Calculated properties

zinc-blende GeSi (F-43m), interstitial W by DFT-HSE06 (remark: a lower state may be missing; spin-orbit coupling matters here, and is left out; less sure for a partly filled d or f shell; this method missed its lab check) => ε(0/+) − Ev 0.31 eV, donor ionization energy (0/+) 0.78 eV
isolated neutral Ti–In diatomic system, lowest state found, φ defined by V(r) = (Z_1Z_2e²/4πε_0r)φ(r) by scalar-relativistic r2SCAN (remark: not checked against measurements) => V(r)/[Z₁Z₂e²/(4πε₀r)] at a separation of 0.25 Å 0.177, V(r)/[Z₁Z₂e²/(4πε₀r)] at a separation of 0.3 Å 0.138, V(r)/[Z₁Z₂e²/(4πε₀r)] at a separation of 0.35 Å 0.109, V(r)/[Z₁Z₂e²/(4πε₀r)] at a separation of 0.4 Å 0.0871, V(r)/[Z₁Z₂e²/(4πε₀r)] at a separation of 0.45 Å 0.0708, V(r)/[Z₁Z₂e²/(4πε₀r)] at a separation of 0.5 Å 0.0585
gaseous SnCl3(O2CH), name: trichloro(formato)tin by B2GP-PLYP-D3(BJ)//ωB97X-D3(BJ) (remark: not checked against measurements) => IP_vert 11.70 eV, adiabatic ionization potential with rearrangement of the cation 10.62 eV, EA_vert 1.04 eV, EA_ad 2.43 eV, vertical electron detachment energy of the anion 3.79 eV
zinc-blende AlP (F-43m, no. 216), Na substituting for Al, charge state -2 by HSE06 (partly with r2SCAN force constants) + T-matrix (remark: not checked against measurements; the defect's scattering is probably a little low; a weak resonance can come from the cell's size) => resonant frequency of phonon–defect scattering 2.5 THz
corundum (Al2O3), Si substituting for Al, charge 0, spin 1/2, about C3 symmetry, nucleus: Al with 6 O at 1.84 to 1.98 Å, 3.37 Å from the atom with the most spin, mean of 3 alike by DFT-HSE06 (remark: this charge is never the stable one; the isotropic part lacks core polarization) => isotropic ²⁷Al HFCC 13.8 MHz, ²⁷Al dipolar hyperfine coupling b (A∥ = a_iso + 2b) 0.92 MHz
InGaZnO4 (amorphous, low density, 5.24 g/cm³), O atom (of those within 4 Å) whose 1s level changes most at an O vacancy (charge +2) by r2SCAN with half a core hole (remark: such values missed their lab check; a learned potential made the glass; most sites include a lasting rearrangement of the glass) => highest O K-edge XAS centroid among 16 sites (528–548 eV window, 1 eV broadening, aligned to the experimental peak of ZnO) 539.19 eV, 1σ width of the distribution of O K-edge spectral centroids over 16 absorbing sites 0.26 eV, shift in the O K-edge absorption threshold from that of the same atom with no defect, average of 16 sites -0.21 eV, lowest value over 16 sites of the oxygen K-edge X-ray absorption onset shift, referenced to the same atom without the defect -1.22 eV, ΔE_onset (O K-edge XAS, same atom with defect minus without, max over 16 sites) 0.32 eV, 1σ dispersion of the change in onset position of the oxygen K absorption edge over 16 sites 0.42 eV
gas-phase reaction BMe2(Me-amd) → BMe(Me-amd) + Me, Me-amd: N,N'-dimethylacetamidinato by ωB97M-V//PBE0-D3(BJ) (remark: not checked against measurements) => BDE_298 338.7 kJ/mol, reaction Gibbs energy, ΔrG, at T = 298 K and p = 1 bar 289 kJ/mol, reaction Gibbs energy, ΔrG, at T = 500 K and p = 1 bar 254 kJ/mol, reaction Gibbs energy, ΔrG, at T = 700 K and p = 1 bar 219 kJ/mol
PtAl (P2_13, no. 198), V_PtV_Al by RPBE + transition-state theory with r2SCAN vibrations (remark: the same calculation in r2SCAN missed its lab check on diffusion in compounds; a lower path may exist) => log10 Dd (Dd in cm²/s, diffusivity of the defect itself, T = 300 °C) -11.6
gas-phase reaction Si(NMe2)3(OEt) → SiH(NMe2)3 + MeCHO by CCSD(T)//PBE0-D3(BJ) (remark: not checked against measurements) => enthalpy of activation at 298 K (one step) 302.5 kJ/mol
gaseous WO2Cl, name: chlorodioxotungsten by r2SCAN-D4//ωB97X-D3(BJ) (remark: not checked against measurements) => IP_vert 10.03 eV, IP_ad 9.42 eV, EA_vert 2.19 eV, EA_ad 2.35 eV, vertical electron detachment energy of the anion 2.46 eV
electron-impact cracking of Si(CF3)Cl3 gas to SiCl3⁺ + CF3 + 2e⁻ by CCSD(T)//ωB97X-D3(BJ) (remark: not checked against measurements) => thermodynamic threshold (T = 0 K) 11.50 eV
carbon-doped oxide (SiCOH) with one CH3 for every three Si (amorphous Si30C10O55H30 model), reaction Si-CH3 + H2 → Si-H + CH4 of one molecule with one Si-CH3 bond, for one representative 1.84 Å Si–C bond, attacked Si coordinated by 3 O and 1 C, leaving C by 3 H and 1 Si, at 111°, 111° and 111° to the breaking bond by rev-vdW-DF2 on r2SCAN+rVV10 geometries (remark: barely checked against measurements; the glass is a bond-switching model; other bonds change too; probably about 0.2 eV too low, to judge by coupled cluster on molecules) => transition-state energy relative to the gas-phase molecule and pristine glass 2.91 eV, barrier height from the molecule's lowest-energy configuration adjacent to the bond 2.96 eV
the gas-phase reaction SbH2(nPr) → SbH3 + propene by ωB97M(2)//PBE0-D3(BJ) (remark: not checked against measurements) => enthalpy of activation at 298 K (one step) 253.0 kJ/mol
aqueous cleavage of the Ge-O bond of Ge(OH)3-OSiH3 (a cluster model of SiGe's oxide) by H2O2 (keeping its O-O bond), 3 extra explicit H2O, [etchant] = 1 M, associative pathway by LC-ωPBE-D3(BJ)/SMD//B3LYP-D4 (remark: this method missed its lab check) => overall free-energy barrier ΔG‡ (25 °C, largest climb from the reactants or any earlier minimum) 76.1 kJ/mol, log10 of the Eyring rate constant per bond (s⁻¹) at 25 °C and 1 M etchant -0.5
clean (111) surface of rhodium, surface Rh atom (bonded to 9 Rh, and to N of the adsorbate; 0.1 Å above the adsorbate-free surface's top heavy atom; one of 4 alike) beside reacted Sn(NMe2)4 (split into C6H18N3Sn (on Rh) and C2H6N (on Rh)), adsorbate coverage of 1.01 per nm² by PBEsol ΔSCF on r2SCAN+rVV10 geometries (remark: its lab check passed, but had no case like this; other products may be lower) => rhodium 3d5/2 electron binding energy below the Fermi level after calibration against a single experimental peak 307.07 eV, Rh 3d5/2 chemical shift referenced to the substrate's own Rh 3d5/2 line -0.15 eV
aminated (001) face of monoclinic-phase HfO2 carrying 3.8 bridge-bonded NH2 and 3.8 bridge-bonded OH per square nanometer, after adsorbing 3.8 molecules of HCl per square nanometer, 1.05 nm^2 surface supercell by r2SCAN+rVV10 (remark: a rebuilt layer, which a real surface needn't reach; from a provisional projection; the starting surface has a lower form) => mean ICOHP of the intact back bonds to N, O before the modification (surface Hf bonded to 1 Cl of the added atoms) -4.70 eV, mean ICOHP of the intact back bonds to N, O after the modification (surface Hf bonded to 1 Cl of the added atoms) -4.68 eV
reaction Mo((CH3)3CN)(NH)* → Mo((CH3)3CN)* + NH* on Mo/N-terminated β-Mo2N(001) by rev-vdW-DF2 (remark: this method missed its lab check; the program warned about an electronic state) => activation barrier relative to the adsorbed reactant 1.53 eV
Si3N4 film on the Si(001) substrate, N atom (bonded to 3 Si at 1.70 to 1.72 Å; 2.6 Å from the defect's centre; 2.1 Å into the amorphous Si3N4 from the interface) at interstitial H (charge -1; 1.1 Å into the amorphous Si3N4 from the interface) in a stack by DFT-HSE06 (remark: one small model of the interface) => IAO atomic charge of nitrogen in the electronic ground state -1.13 e
AlH(CH3)I(ads) on Al3Ti(110) with Al termination by RPBE//rev-vdW-DF2 (remark: the same calculation in rev-vdW-DF2 missed its lab check on binding energies) => Gibbs free energy change on adsorption (harmonic) at 200 °C and 10 Pa 0.14 eV, Gibbs free energy change on adsorption (harmonic) at 300 °C and 10 Pa 0.41 eV, Gibbs free energy change on adsorption (harmonic) at 400 °C and 10 Pa 0.67 eV
4H-SiC, H at an interstitial site, 4H polytype, charge state +1 by DFT-r2SCAN => mean QTAIM charge q(Si) of 2 atoms 2.8 Å from the centre of the defect 2.72 e, net Bader charge of one carbon atom located 2.8 Å from the centre of the defect -2.73 e, net Bader charge of one carbon atom located 2.9 Å from the centre of the defect -2.73 e, net Bader charge of one silicon atom located 3.0 Å from the centre of the defect 2.74 e, mean QTAIM charge q(C) of 2 atoms 3.1 Å from the centre of the defect -2.73 e, net Bader charge of one carbon atom located 3.3 Å from the centre of the defect -2.73 e
OH_ads → H_ads + O_ads on the (110) surface of tungsten by r2SCAN+rVV10//rev-vdW-DF2 (remark: the same calculation in rev-vdW-DF2 missed its lab check) => activation barrier relative to the adsorbed reactant 0.55 eV
rutile TiO2 (P42/mnm), interstitial H next to interstitial H, charge 0, spin 1, about C1 symmetry, nucleus: Ti with 6 O at 1.98 to 2.04 Å, with the most spin by DD-PBE0 on HSE06 geometries (remark: hardly checked against measurements for such a metal; the orbital term is left out, and may be large) => axial component of the ⁴⁷Ti hyperfine tensor, (A∥ − a_iso)/2 5.45 MHz
gas-phase reaction TiCp(OMe)3 → Ti(OMe)3 + Cp by PBE0-D3(BJ) (remark: not checked against measurements) => BDE_298 288.3 kJ/mol, reaction entropy at 298 K and 1 bar 249 J/(mol K)
CH2NH2_ads on ruthenium (10-15) by rev-vdW-DF2 => minimum adsorbate–surface C–Ru distance 2.11 Å, minimum adsorbate–surface N–Ru distance 2.15 Å, internal C-H bond length of the adsorbate 1.10 Å, internal C-N bond length of the adsorbate 1.48 Å, longest N–H bond in the adsorbed species 1.03 Å